DFT results

thermal ALD of Ir on Ir(111) from Ir(CH2CHCH2)3, then HCHO, doses: 10 Pa for 2 s then 100 Pa for 10 s, with 5 s purges by a mean-field microkinetic model on r2SCAN+rVV10//rev-vdW-DF2 (worse than guessing on published processes) (remark: this model missed its lab check; the precursor already loosens a ligand as it lands; the model has no sink for the precursor's carbon, so any that stays limits growth; unlimited, CVD-like growth from an endless supply of gas, with solid C favoured) → net growth per cycle of iridium at a deposition temperature of 400 °C 3.6 atoms/nm²